Task: estimate the HISS result for a silicon-on-carbon antisite complexed with a missing carbon atom (Si_C–v_C) in 4H-SiC (P63mc, No. 186) (on two quasi-cubic C lattice sites, total spin moment 0 μB in the +2 charge state and 1 μB in the +1 charge state).
Answer: mass-weighted displacement ΔQ between the charge states (+2/+1) 1.89 amu^½ Å and largest displacement of an atom between the charge states (+2/+1) 0.25 Å

Task: estimate the r²SCAN+rVV10 result for the band of the Si-N stretch of NH2 bonded to Hf and Si (mixed with the Si-N stretch of NH bonded to Hf and Si; symmetric Si-N stretch of N bonded to Hf and two Si; the higher in wavenumber of 2 such; 2 modes per cell) at the reacting site after the step N-H* + N-HfCl3* → (N)2HfCl2* + HCl (earlier: HfCl4 binds at N-H and loses Cl as HCl) on β-Si3N4(0001) with 6.0 NH2/nm² and 6.0 NH/nm² (1.5 nm² supercell) (remark: such values missed their lab check in r2SCAN+rVV10; the product may have lower forms).
Answer: harmonic wavenumber of the band's lowest mode 810 cm-1, harmonic wavenumber of the band's highest mode 823 cm-1, harmonic wavenumber (as seen by a field normal to the surface) 822 cm-1 and harmonic wavenumber (as seen by a field parallel to the surface) 817 cm-1

Q: What does ωB97M-V/SMD//B3LYP-D4 give for the aqueous cleavage of the Ge-O bond of GeH2(GeH3)-OH (a cluster model of germanium) by HF with H3O⁺ (reactants plus 3 explicit H2O, preformed etchant complex conc. 1 M, associative mechanism) (remark: this method missed its lab check; rough, as its top isn't a saddle)?
A: The Gibbs energy barrier at 25 °C (largest rise from the reactants or any minimum reached first) is 10.9 kJ/mol and the log10 of the Eyring rate per bond in s⁻¹ (25 °C, 1 mol/L of preassociated etchant) is 10.9.

Task: estimate the r²SCAN result for an O atom (bonded to 1 In, 1 Ga and 1 Zn; 2.82 Å from the defect) at an O vacancy holding one H (charge -1; as H on metal; the missing O was bonded to 3 In; nearest metals In at 1.8 Å, In at 2.3 Å, In at 2.5 Å, Zn at 2.9 Å and Ga at 3.0 Å) in amorphous In-Ga-Zn oxide (In:Ga:Zn = 2:3:1) (remark: such values missed their lab check; a learned potential made the glass; metals trap two of the electrons, and in HSE06 such forms are almost never as stable as charge +1).
Answer: quadrupole coupling C_Q of ¹⁷O 2.98 MHz and field-gradient asymmetry η 0.57

Task: estimate the r²SCAN result for aluminum incorporated on the lanthanum sublattice complexed with hafnium incorporated on the lanthanum sublattice (Al_La–Hf_La) in hexagonal La2O3 (P-3m1, No. 164) (charge -1, atom: Hf with 5 O at 2.04 to 2.34 Å and 1 Al at 3.14 Å, part of the defect).
Answer: Bader charge of Hf (ground state) 1.88 e

Q: What does HSE06 on r²SCAN geometries give for an O atom (bonded to 2 In and 1 Zn; to 2 In and 2 Zn without the defect; 3.37 Å from the defect) at an O vacancy (charge 0; the missing O was bonded to 2 In and 2 Zn; nearest metals Zn at 1.5 Å, In at 1.9 Å, In at 2.3 Å, Zn at 2.3 Å and Zn at 3.5 Å) in amorphous In-Ga-Zn oxide (In:Ga:Zn = 3:1:1) (remark: such values missed their lab check; a learned potential made the glass; it may ionize in a larger cell; the sign means little, as η is near 1)?
A: The quadrupole coupling C_Q of ¹⁷O is -3.57 MHz.

Q: What does r²SCAN+rVV10 give for the band of the antisymmetric C-H stretch of CH3 bonded to N (the higher in wavenumber of 2 such; 3 modes per cell) at the reacting site after the step N-H* + Hf(NEtMe)4 → N-Hf(NEtMe)3* + HNEtMe on Si(100)-(2×1), with one NH2 and one H on each dimer, and every NH2 on the same side of the row (1.2 nm² cell) (remark: the product may have lower forms)?
A: The harmonic wavenumber of the band's lowest mode is 3047 cm-1, the harmonic wavenumber of the band's highest mode is 3078 cm-1, the harmonic wavenumber (as seen by a field normal to the surface) is 3066 cm-1 and the harmonic wavenumber (as seen by a field parallel to the surface) is 3056 cm-1.

Q: What does PBE0-D3(BJ)/SMD//B3LYP-D4 give for the aqueous cleavage of the W-O bond of WO2(OH)-OWO2OH (a cluster model of WO3) by oxalic acid (3 further explicit waters, etchant at 1 mol/L, a path on which the metal first binds the new group) (remark: this method missed its lab check; the metal has fewer neighbors than in many solids, so may react far more easily than its film; the metal may hold too few waters; ωB97M-V's barriers on metals are below measured ones; forms with a further bridge, which can be much lower, were left out)?
A: The Gibbs energy barrier at 25 °C (largest rise from the reactants or any minimum reached first) is 40.7 kJ/mol and the log10 of the Eyring rate per bond in s⁻¹ (25 °C, 1 mol/L of etchant) is 5.7.

Task: estimate the RPBE result for diffusion of the interstitial O along the coincidence interface of RuAl(110) with Ta-terminated WC-type TaN(0001) (matched at 6:10 surface cells, rotated by 24.7°, TaN strained by 1.6% and -0.5%) (remark: the same calculation in r2SCAN missed its lab check; an idealized interface).
Answer: migration barrier (along [001]) 1.53 eV, migration barrier (along [1-10]) 1.68 eV, migration barrier in the easiest direction minus the bulk's 0.28 eV and migration barrier in the easiest direction minus the bulk's, plus the segregation energy -1.45 eV

Q: What does HSE06 on r²SCAN geometries give for an O atom (bonded to 2 In and 1 Zn; to 2 In and 2 Zn without the defect; 3.99 Å from the defect) at an O vacancy holding one H (charge -1; as H on metal; the missing O was bonded to 1 In, 1 Ga and 2 Zn; nearest metals Zn at 1.9 Å, Zn at 2.0 Å, Ga at 2.0 Å, In at 2.2 Å and Zn at 2.8 Å) in In-Ga-Zn oxide (amorphous, 1:3:6 metal atomic ratio) (remark: such values missed their lab check; a learned potential made the glass; it may ionize in a larger cell; metals trap two of the electrons, and in HSE06 such forms are almost never as stable as charge +1; the sign means little, as η is near 1)?
A: The quadrupole coupling C_Q of ¹⁷O is 5.40 MHz.

Q: What does RPBE//rev-vdW-DF2 give for the reaction CH3CH2CHC* → CH3CHCHC* + H* on Mo/Si-terminated tetragonal MoSi2(110)?
A: The activation barrier from the adsorbed reactant is 0.90 eV.

Task: estimate the ωB97X-D3(BJ) result for the TiI4 + CH3SH → Ti(CH3S)I3 + HI protolysis transition state in the gas phase (singlet pathway).
Answer: H-I distance (forming bond) 1.72 Å and H-I Mayer bond order (forming bond) 0.69

Q: What does LAK on r²SCAN geometries give for an O atom (bonded to 2 In, 1 Ga and 1 Zn; 3.59 Å from the defect) at interstitial H (charge +1; as a hydroxyl; nearest metals Zn at 2.4 Å, Ga at 2.5 Å, In at 2.7 Å, Zn at 2.8 Å and Zn at 2.9 Å) in amorphous In-Ga-Zn oxide (In:Ga:Zn = 1:2:1) (remark: such values missed their lab check; a learned potential made the glass)?
A: The quadrupole coupling C_Q of ¹⁷O is -3.40 MHz.

Q: What does GGA-PBEsol give for the band of the Si-N stretch of NH2 bonded to Si (one mode per cell) at the reacting site after the step N-H* + Hf(NEtMe)4 → N-Hf(NEtMe)3* + HNEtMe on α-cristobalite SiO2(101) slab bearing 4.9 NH2 per square nanometer of surface (1.6 nm² supercell) (remark: such values missed their lab check in r2SCAN+rVV10; one of several forms of this termination; the product may have lower forms)?
A: The harmonic wavenumber is 902 cm-1.

Q: What does HISS give for F_i point defect near the interface of a-Al2O3 on a-InGaZn4O7 (7.0 Å from interface 1 in the amorphous InGaZn4O7 layer, with 1 In and 1 Zn nearest neighbors at charge +1 versus 1 In and 1 Zn at charge -1) (remark: one site in one model; shallow levels aren't counted; a charge that is stable in HSE06 wasn't tried in r2SCAN)?
A: The stable charge with the Fermi level at the VBM of amorphous InGaZn4O7 is 1 e and the stable charge with the Fermi level at the CBM of amorphous InGaZn4O7 is -1 e.

Task: estimate the HSE06 ΔSCF on r²SCAN+rVV10 geometries result for an N atom (bonded to 2 C and Zr; one of 2 alike) of intact adsorbed ZrCp(NMe2)3 on bare, unpassivated (110) GaAs (adsorbed at an areal density of 0.74/nm²) (remark: not checked against measurements).
Answer: core-level N 1s binding-energy shift (relative to N bonded to 2 C and Zr in gaseous ZrCp(NMe2)3, a mean over 3 such atoms) 0.00 eV

Task: estimate the PBEsol ΔSCF on r²SCAN+rVV10 geometries result for a Zn atom (in C2H5Zn; bonded to C, and to 3 N of the surface) of the adsorbed product of the step N-H* + ZnEt2 → N-ZnEt* + C2H6 on NH/TiN(111) (1 ML, bulk-continuation N sites) (adsorbed at an areal density of 1.08/nm²) (remark: its lab check passed, but had no case like this; an idealized termination; its calibration, in a metal, may not carry over; the product may have lower forms; the hole is probably overscreened in this small cell).
Answer: core-level Zn 2p3/2 binding energy (from the Fermi level, calibrated to one measured line) 1021.69 eV

Task: estimate the r²SCAN+rVV10 result for the band of the bend of CH bonded to two C and Pt (the 5th highest in wavenumber of 6 such; one mode per cell) at the reacting site after the step Pt(MeCp)Me3 → C9H15Pt* + H* (Pt(MeCp)Me3 dissociates at a C-H bond of the ring's methyl) on Ir(111), with a quarter layer of O in fcc hollows (2×2) (1.0 nm² cell) (remark: not checked against measurements; the product may have lower forms).
Answer: infrared intensity (per cell, field normal to the surface) 0.1 km/mol

Q: What does r²SCAN+rVV10 give for a shorted capacitor of tetragonal (P4mm) BaTiO3 (001) between Ru(0001) electrodes (11 cation planes thick, ending in BaO, hcp Ru strained to fit the film, single domain, at the interface that the polarization points toward) (remark: not checked against measurements; an interface reacted)?
A: The distance from the film's outermost cations to the electrode's first plane is 3.43 Å, the buckling of the electrode's first plane is 0.04 Å, the Bader charge of the nearer half of the electrode is -1.51 e/nm², the mean Bader charge of the film's outermost O is -1.24 e and the greatest height of the film's O beyond its outermost cations is -0.16 Å.

Q: What does LAK with a full core hole on r²SCAN geometries give for an O atom (of a hydroxyl; neighbours In at 2.19 Å (which has 6 O), In at 2.32 Å (6 O), In at 2.43 Å (7 O); H at 0.976 Å; 0.98 Å from the defect) at interstitial H (charge +1; as a hydroxyl; nearest metals In at 2.4 Å, In at 2.7 Å, In at 2.7 Å, In at 2.8 Å and In at 2.8 Å) in In2O3 in the amorphous state (1 eV line broadening, absolute energy scale set by the measured peak of ZnO) (remark: such values missed their lab check; a learned potential made the glass)?
A: The onset of the O K-edge absorption (where the cross-section reaches 0.25 Mb) is 533.12 eV, the centroid of the O K-edge absorption (over 528 to 548 eV) is 539.19 eV, the peak energy of the O K-edge absorption (1st of 3 peaks) is 534.9 eV, the peak energy of the O K-edge absorption (2nd of 3 peaks) is 538.9 eV and the peak energy of the O K-edge absorption (3rd of 3 peaks) is 546.3 eV.

Task: estimate the harmonic transition-state theory on rev-vdW-DF2 result for the reaction Sc(Me-amd)Cp2* → ScCp2* + Me-amd* on Sc/Si-terminated ScSi(010) (axes c < a < b) (Me-amd: N,N'-dimethylacetamidinate) (remark: this method missed its lab check on barriers).
Answer: log10 of the backward rate constant in s⁻¹ (300 °C, per site at unit coverages) 2.6 and log10 of the reaction probability per collision from the gas (300 °C) 0.0

Q: What does rev-vdW-DF2 give for solid Hg(C12H28NP2Se2)2 (C12H28NP2Se2 has SMILES CC(C)P(=[Se])(N=P([Se-])(C(C)C)C(C)C)C(C)C) (molecular solid, P-1, 2 f.u. per primitive cell)?
A: The density is 1.873 g/cm³.

Task: estimate the harmonic transition-state theory on rev-vdW-DF2 result for MoCl4* dissociation to MoCl3* + Cl* on C2H5/Mo(110) with 3.6 C2H5 species/nm² (1.12 nm² surface supercell) (remark: this method missed its lab check on clean surfaces' barriers; it may split as it lands; may be too fast, as any rise to the separated fragments isn't counted; further bonds break past the saddle).
Answer: log10 of the forward rate constant in s⁻¹ (200 °C) 11.1, log10 of the forward rate constant in s⁻¹ (300 °C) 11.5 and log10 of the forward rate constant in s⁻¹ (400 °C) 11.7

Task: estimate the r²SCAN result for Zr substituted at the Ti position in non-crystalline TiSi (averaged over sites) (remark: not checked against measurements; a learned potential made the glass).
Answer: substitution energy (against bulk Zr and bulk Ti) -0.09 eV

Q: What does HSE06 on r²SCAN geometries give for an In atom (bonded to 5 O; 2.60 Å from the defect) at two interstitial H from a split H2 (charge 0; as one H on metal and a hydroxyl; the metals nearest to either H are Zn at 1.7 Å, Zn at 1.8 Å, Zn at 2.2 Å, In at 2.6 Å and In at 2.8 Å) in amorphous In-Ga-Zn oxide (In:Ga:Zn = 2:1:3) (remark: such values missed their lab check, which had only other elements; a learned potential made the glass)?
A: The quadrupole coupling C_Q of ¹¹⁵In is -222 MHz.

Task: estimate the r²SCAN result for an O atom (bonded to 4 Zn; 3.32 Å from the defect) at interstitial H (charge +1; as a hydroxyl; nearest metals Zn at 2.4 Å, Zn at 2.6 Å, Zn at 3.1 Å, Ga at 3.1 Å and Zn at 3.1 Å) in amorphous Ga-Zn oxide (Ga:Zn = 1:5) (remark: such values missed their lab check; a learned potential made the glass).
Answer: quadrupole coupling C_Q of ¹⁷O 3.17 MHz and field-gradient asymmetry η 0.63

Task: estimate the r²SCAN+rVV10 result for polar orthorhombic ZrO2 (space group 29) with cation-site Nd at 6.25% and compensating O vacancies on 1.56% of the O sublattice ((111) film, 0% biaxial strain, Zr30Nd2O63 SQS cell, homogeneous polarization switching via Pbcm with O crossing the cation planes) (remark: 4f levels left out).
Answer: volume per cation site (at the transition state) 33.91 Å³ and theoretical band gap (at the transition state) 3.77 eV

Q: What does r²SCAN give for MoPt2-type WPt2?
A: The lattice constant a is 2.7729 Å, the lattice constant b is 3.9561 Å and the lattice constant c is 8.2997 Å.

Task: estimate the r²SCAN result for InAs (F-43m, No. 216) (isotropic in-plane tensile strain, (100) orientation, out-of-plane lattice spacing optimized).
Answer: mean in-plane true stress (at 0.8% biaxial strain) 0.61 GPa, mean in-plane true stress (at 2% biaxial strain) 1.48 GPa, mean in-plane true stress (at 4% biaxial strain) 2.74 GPa, mean in-plane true stress (at 6% biaxial strain) 3.86 GPa, mean in-plane true stress (at 8% biaxial strain) 4.84 GPa and mean in-plane true stress (at 10% biaxial strain) 5.70 GPa

Q: What does G₀W₀@r²SCAN + r²SCAN relaxation energies give for niobium incorporated on the boron sublattice (Nb_B) in cubic BAs (remark: less sure for a partly filled d or f shell; a charge may not be stable; not converged with the cell's size; not checked against measurements)?
A: The transition level above valence band (+2/+1) is 0.12 eV and the transition level above valence band (-1/-2) is 2.05 eV.

Task: estimate the rev-vdW-DF2 result for an isolated Mg adatom on H-terminated Ge(100)-(2×1) (one H per dimer atom) (remark: the same calculation in r2SCAN+rVV10 missed its lab check on metal adatoms).
Answer: adsorption energy from the free atom (negative if bound) -0.328 eV

Q: What does rev-vdW-DF2 give for CH3CH(CH3)OH adsorbed on Ru(0001) precovered with 2.9 tmm per nm² (1.02 nm² cell, tmm: trimethylenemethane)?
A: The net Bader charge on the adsorbate is -0.01 e, the work function change on adsorption is -0.37 eV and the highest harmonic wavenumber of the adsorbate is 3648 cm-1.